DFT results

1. monoclinic TaNbO₅ [P2/m, #10], under an applied pressure of 20 GPa: PBE harmonic average of the effective mass of holes over crystal directions 2.575 m_e
2. orthorhombic Hf₂WVO₈ [Cmmm, #65], (100) in-plane biaxial strain of -1%: r2SCAN mean density of states in a window of roughly ±0.4 eV centred on EF 0.286 states/eV per atom, electron spin polarization in an energy window around EF 75.25 %, largest local magnetic moment (spin contribution) 1.899 μB, strain energy 4.017 meV/atom, avg. in-plane stress (+ = tension) -5.522 GPa
3. Sn2Ge3Si3 [Cm], -2.4% uniaxial strain along [100]: GFN1-xTB (tight binding) average volume per atom 24.8 Å³ per atom
4. alpha-magnesium bismuthide [P3̄m1, #164]: PBE heat of formation -0.21 eV/atom; vs experiment: formation enthalpy -30.3 kcal/mol, or -0.263 eV/atom (298 K)